First-principles data

When an O atom (bonded to 1 In, 1 Ga and 2 Zn; to 1 In, 1 Ga and 1 Zn without the defect; 2.52 Å from the defect) at an O vacancy holding one H (charge +1; as H on metal; the missing O was bonded to 3 In and 1 Zn; nearest metals Zn at 2.1 Å, In at 2.1 Å, In at 2.6 Å, In at 2.8 Å and Ga at 3.0 Å) in am-InGaZnO₄ is calculated with LAK on r2SCAN geometries (remark: such values missed their lab check; a learned potential made the glass; the structure isn't a minimum in HSE06), the NQCC C_Q for ¹⁷O is 2.65 MHz.